Simulation summary

According to DFT-r2SCAN, a (100)-oriented surface of TaNb8 in I4/mmm, no. 139 (9.8 Å thick film) has an E_surf of 2.4 J/m^2.
At the PET-MAD-S 1.6 (machine-learned potential) level, In5GaP2Sb4 in Cm, no. 8 shows a compression modulus of 49 GPa.
At the r2SCAN+D3(BJ)-ATM level, Al7P4As3 in Cm, no. 8 shows a theoretical maximum gap around the Fermi energy of 1.768 eV and a theoretical energy gap between occupied and unoccupied states of 1.768 eV.
According to r2SCAN+SOC, a (010)-oriented surface of In3Ga2As4Sb in Cm, no. 8 (8.5 Å thick film) (remark: doubtful: it includes the strain energy of another functional's geometry) has an E_surf of 0.6 J/m^2.
According to DFT-HSE06, the neutral point defect V_{Pt} (site 1 of 3) in Pt5PdGe2Si in Cm, no. 8 (supercell of 27 atoms) has a density of electronic states g(E) within roughly 0.4 eV on either side of the Fermi level of 0.166 states/eV per atom.
According to DFT-HSE06, a (10-10)-oriented surface of Bi2AsSe in R-3m, no. 166 (10.6 Å thick film) (remark: doubtful: it includes the strain energy of another functional's geometry) has an E_surf of 0.1 J/m^2.
According to RS-DDH, the point defect Sb_{Pt} in PtS2O8 in C2/m, no. 12 (1 in every 4 substituted) has a net spin magnetisation per cell of 1 μ_B and a maximum site-projected spin moment of 0.373 μ_B.
According to MACE-MPA-0 (machine-learned potential), SnPb2TeO4Br2 in Amm2, no. 38 has a ΔHf of -1.3 eV per atom.
At the HSE06+D3(BJ) level, As substituting for S (site 4 of 4) in TaSn3S8 in P-3m1 (1 in 24) shows a density of electronic states g(E) within roughly 0.4 eV on either side of the Fermi level of 0.214 states/eV per atom.
At the r2SCAN+SOC level, Cl substituting for O (site 3 of 3) in Ba6O5F in C2/m (1 in 15) shows a density of electronic states g(E) within roughly 0.4 eV on either side of the Fermi level of 0.220 states/eV per atom.
According to PET-OMat-S (machine-learned potential), CoPtNiSi3 in R3m, no. 160 has a compression modulus of 148 GPa.
According to PET-OMat-S (machine-learned potential), the neutral point defect V_{In} (next to 2 As and 2 P) in In4NP2As in Pmm2, no. 25 (32-atom supercell, elemental reference states) has an energy of formation of 3.0 eV.
At the DFT-PBEsol level, Sr2Cu2ZnO2S2 in I4/mmm shows an average volume per atom of 15 A^3/atom.
According to DFT-r2SCAN, SnPb3F12 in P4/mmm, no. 123 has a conduction-band effective mass of 0.46 m_0.
According to DFT-HSE06, the point defect P_{Se} in Y2CdSe4 in I4_1/amd, no. 141 (1 in every 16 substituted) has a theoretical maximum gap around the Fermi energy of 0.842 eV and a theoretical energy gap between occupied and unoccupied states of 0.000 eV.
At the DFT-HSE06 level, P substituting for Ge (next to 1 Ge, 1 Si and 2 Sn) in Si3Ge2Sn in Cm (1 in 12) shows a theoretical maximum gap around the Fermi energy of 0.729 eV and a theoretical energy gap between occupied and unoccupied states of 0.000 eV.
At the DFT-r2SCAN level, the neutral point defect V_{Te} (site 1 of 2) in La4IrPdTe2 in P2/m, no. 10 (supercell of 32 atoms) shows a density of electronic states g(E) within roughly 0.4 eV on either side of the Fermi level of 0.645 states/eV per atom.
At the DFT-PBEsol level, a (001)-oriented surface of anticotunnite Mg2Si (8.0 Å thick film) shows an E_surf of 0.8 J/m^2.
At the vdW-DF3-opt2 level, the (100) surface of Mg2ScCu in I4/mmm (11.1 Å film) shows a work function φ of 3.7 eV.
At the DFT-r2SCAN level, Ra2Si in Fm-3m shows a length of lattice vector a of 8.215 Å, a ρ_calc of 5.753 g/cm³, a ⟨dNN⟩ of 3.557 Å and a separation of the closest pair of atoms of 3.557 Å.
At the r2SCAN+D3(BJ)-ATM level, vanadium incorporated on the zinc sublattice in stannite Cu2ZnSiTe4 (1 in every 5 substituted) shows a net spin magnetisation per cell of 3 μ_B and a maximum site-projected spin moment of 2.687 μ_B.
At the SOGGA level, a (110)-oriented surface of CuSbS2 in C2/c, no. 15 (14.7 Å thick film) (remark: doubtful: it includes the strain energy of another functional's geometry) shows an E_surf of 0.0 J/m^2.
According to optB88-vdW, La3Pt4Ga4 in Immm has a density of electronic states g(E) within roughly 0.4 eV on either side of the Fermi level of 0.670 states/eV per atom.
At the N12 level, a (11-20) film of KZnP (t ≈ 8 Å, outermost K atoms replaced with Cs) shows a theoretical band gap Eg of 1.2 eV.
At the N12 level, the neutral point defect V_{O} (site 1 of 5) in Ba2NiTe4O10Cl2 in P-1, no. 2 (38-atom supercell, elemental reference states) (remark: doubtful: it includes the strain energy of another functional's geometry) shows an energy of formation of 2.8 eV.
At the r2SCAN+rVV10 level, SrCoSi in P4/nmm, no. 129 shows a ΔHf of -0.4 eV per atom.
At the r2SCAN+D3(BJ) level, the point defect C_{N} (site 2 of 3) in Ga6Al2N3As5 in P1, no. 1 (1 in every 6 substituted) shows a substitutional energy of 2.0 eV.
According to DFT (LDA), the neutral point defect V_{Al} (site 6 of 6) in Al6BP7 in R3m, no. 160 (supercell of 56 atoms) (remark: doubtful) has a net spin magnetisation per cell of 0.962 μ_B.
According to DFT-PBEsol, the neutral point defect C_{i} in Hf4MoC5 in R-3m, no. 166 (30-atom supercell, elemental reference states) has an energy of formation of 4.0 eV.
At the PBEsol+U level, V substituting for Sr in rock-salt SrO in Fm-3m (1 in 16) shows a net spin magnetisation per cell of 3 μ_B and a maximum site-projected spin moment of 2.389 μ_B.
According to DFT-HSE06, the point defect Sc_{Ba} in scheelite-type BaWO4 (1 in every 8 substituted) has a theoretical maximum gap around the Fermi energy of 4.280 eV, a theoretical energy gap between occupied and unoccupied states of 0.995 eV, a net spin magnetisation per cell of 1 μ_B and a maximum site-projected spin moment of 0.567 μ_B.
According to rev-vdW-DF2, a (010)-oriented surface of ScMoB2 in Amm2, no. 38 (4.9 Å thick film) has a density of electronic states g(E) within roughly 0.2 eV on either side of the Fermi level of 0.956 states/eV per atom.